{"compound": "MoOF4* → MoOF3* + F* on Mo(110) precovered with 10.7 CO/nm²", "system": "slab cell with a surface area of 1.12 nm²", "method": "optB88-vdW//rev-vdW-DF2", "remark": "the same calculation in rev-vdW-DF2 missed its lab check on clean surfaces' barriers; any barrier to entering the layer is left out", "E_TS − E(gas-phase reactant) [eV]": -0.65}
{"compound": "reaction Ir(C2H4)2(acac)* → Ir(CH3C(O)CC(CH3)O)(C2H4)2* + H* on Ir(111) precovered with 2.5 acac per nm²", "system": "1.61 nm² cell, acac: acetylacetonate", "method": "optB88-vdW//rev-vdW-DF2", "remark": "the same calculation in rev-vdW-DF2 missed its lab check on clean surfaces' barriers; the barrier may be far too high, as the path may not begin at the reactant's lowest pose; any barrier to entering the layer is left out", "E_TS − E(gas-phase reactant) [eV]": 0.28}
{"compound": "RuCl4* dissociation to RuCl3* + Cl* on B/Ru(0001) with 23.6 B atoms/nm²", "system": "slab cell with a surface area of 1.02 nm²", "method": "RPBE//rev-vdW-DF2", "remark": "the layer has a lower arrangement that the search missed; the barrier may be far too high, as the path may not begin at the reactant's lowest pose; the layer rearranges into a higher form than its reference, and a lower one may exist; the search may have missed a lower arrangement of the layer", "E_TS − E(gas-phase reactant) [eV]": -2.44, "difference in gas-referenced transition-state energy between the covered and clean surfaces (covered − clean) [eV]": 1.19}
{"compound": "dissociation of adsorbed CH3OH into adsorbed CH2OH and H on Rh(111) with 1.9 preadsorbed Cp ligands per nm²", "system": "slab cell with a surface area of 1.57 nm²", "method": "rev-vdW-DF2", "remark": "this method missed its lab check on clean surfaces' barriers; any barrier to entering the layer is left out", "E_TS − E(gas-phase reactant) [eV]": 0.11}
{"compound": "reaction SiHCl3* → SiCl3* + H* on Si-terminated CoSi2(111) precovered with 6.3 CH2CHCH2 per nm²", "system": "slab cell with a surface area of 1.12 nm²", "method": "RPBE//rev-vdW-DF2", "remark": "the barrier may be too high, as the path starts above the reactants' lowest state; the surface itself rearranges; the layer rearranges into a higher form than its reference, and a lower one may exist; the search may have missed a lower arrangement of the layer; the barrier may be too low, as DFT didn't follow the whole path", "E_TS − E(gas-phase reactant) [eV]": 3.09}